1. a free-standing (100) film of 6 cation layers cut from θ (C2/m) Al2O3, indexed on a 11.8 × 2.9 × 5.6 Å cell, 2×1 cell, with 1 × (O replaced by 2 Cl) on each face per 33 Å² cell: r2SCAN+rVV10 (remark: not checked against measurements; the k-mesh can miss a band edge) electron affinity measured from the bulk EC to the mean of the two surface vacuum levels 4.02 eV
2. 2-cation-layer rutile (P42/mnm) SnO₂(110) slab in vacuum, bare surfaces: r2SCAN+rVV10 (remark: not checked against measurements; the k-mesh can miss a band edge) electron affinity measured from the bulk EC to the mean of the two surface vacuum levels 6.56 eV
3. slab model of the orthorhombic Pca21 HfO₂ (101) surface (free-standing, 10 cation layers), without surface passivation, polar axis along [001]: r2SCAN+rVV10 (remark: not checked against measurements; it may have no barrier to the lower form; only metastable; the k-mesh can miss a band edge) electron affinity from the bulk CBM at the positive polar surface 0.14 eV
4. free-standing (110) film of 10 cation layers cut from zinc blende (F-43m) ZnO, 4.5 × 4.5 × 4.5 Å cell setting, 2×2 lateral supercell, uptake of 6 H₂O per 58 Å² of each surface: r2SCAN+rVV10 (remark: not checked against measurements; sensitive to the arrangement of H; the k-mesh can miss a band edge) electron affinity measured from the bulk EC to the mean of the two surface vacuum levels 4.12 eV